Q: What does r²SCAN molecular dynamics give for one impact of a neutral 35 eV Ar atom on reconstructed a-Al2O3 surface with F (polar angle 0°, aim offset 0.1 Å from the middle of the largest open gap between the top atoms, incoming line 0.39 Å from Al (1.4 Å below top) and 1.55 Å from O (0.9 Å below top), 0 K substrate, depths below the host's highest atom, negative above it) (remark: one trajectory, not a mean; a learned potential made the glass)?
A: The net potential-energy increase ΔEp after 64.6 fs is 19.05 eV, the net potential-energy increase ΔEp after 107 fs is 19.37 eV, the net potential-energy increase ΔEp after 147.3 fs is 17.46 eV, the net potential-energy increase ΔEp after 168.3 fs is 16.21 eV, the net potential-energy increase ΔEp after 207.4 fs is 14.84 eV and the net potential-energy increase ΔEp after 248.7 fs is 13.19 eV.

Q: What does r²SCAN molecular dynamics give for the recoil ejection of Cl from the surface of Mo(110), with half a layer of O in threefold hollows (2×1), then modified (added Cl: 3.6 per nm²) (one trajectory with 4.289 eV imparted along the outward normal to the topmost atom, Cl, held to the surface by 3 Cl-Mo bonds, 1.12 nm² surface cell at 0 K)?
A: The net potential-energy increase ΔEp after 10.69 fs is 0.67 eV, the net potential-energy increase ΔEp after 23.83 fs is 1.76 eV, the net potential-energy increase ΔEp after 40.06 fs is 2.66 eV, the net potential-energy increase ΔEp after 58.06 fs is 3.20 eV and the net potential-energy increase ΔEp after 82.06 fs is 3.47 eV.